| crystal | symmetry | theory | result |
|---|---|---|---|
| orthorhombic CsAuNpTe3 | #63 | HSE06 | theoretical smallest direct gap 1.30 eV |
| monoclinic HfTi4Ta | #12 | r2SCAN | Ti spin moment magnitude (with SOC) 0.90 Bohr magnetons |
| orthorhombic Tl2SnVF6 | #59 | r²SCAN+U | theoretical smallest direct gap 0.85 eV; theoretical band gap in the presence of spin-orbit coupling 0.70 eV |
| Ca3BiBr3 | Pm-3m | r²SCAN+rVV10 | electron effective mass 0.53 mₑ |
| rocksalt PrBi | - | r²SCAN+rVV10 | Pr 5d electron count per atom (filled states) 2.0; Bi 6s electron count per atom (filled states) 1.6; normalized first moment of the occupied Bi 6s projected density of states about EF -10.52 eV; Bi 6p electron count per atom (filled states) 3.8; normalized first moment of the occupied Bi 6p projected density of states about EF -1.99 eV |
| orthorhombic TiCuSi | #62 | r2SCAN | unsigned quadrupole coupling constant (QCC) of Cu 5.50 MHz; highest zero-field quadrupole resonance frequency of the Cu nuclei 3.14 MHz; principal component of the electric field gradient at the silicon site 2.48 ×10²¹ V/m²; silicon electric field gradient (EFG) asymmetry parameter 0.10 |
| CsZnCrTe3 | P21/m | r²SCAN+rVV10 | principal component of the electric field gradient at the cesium site -5.25 ×10²¹ V/m²; cesium electric field gradient (EFG) asymmetry parameter 0.80; unsigned quadrupole coupling constant (QCC) of Cs 0.436 MHz; highest zero-field quadrupole resonance frequency of the Cs nuclei 0.087 MHz; principal component of the electric field gradient at the zinc site -2.45 ×10²¹ V/m²; zinc electric field gradient (EFG) asymmetry parameter 0.07 |
| monoclinic Mg2Cu2Al3 | #12 | r2SCAN | hyperbolic bandwidth 0.00 eV; mean imaginary part of the interband dielectric function from 800 to 2500 nm 36 |
| Sc5Mg4Al | P4/mmm | r2SCAN | DOS at EF 0.80 per eV per atom |
| Rb4Mg3VF12 | Im-3m | r²SCAN+U | principal component of the electric field gradient at the rubidium site 0.90 ×10²¹ V/m²; rubidium electric field gradient (EFG) asymmetry parameter 0.00; unsigned quadrupole coupling constant (QCC) of Rb 2.90 MHz; highest zero-field quadrupole resonance frequency of the Rb nuclei 1.45 MHz; principal component of the electric field gradient at the magnesium site -0.47 ×10²¹ V/m²; magnesium electric field gradient (EFG) asymmetry parameter 0.00 |
| cubic PuNH | #216 | HSE06 | theoretical band gap 0.53 eV |
| tetragonal Ru2PdZn9 | #123 | r2SCAN | spectral position of the reflectivity minimum 410 nm; reflectance at the dip minimum 39 % |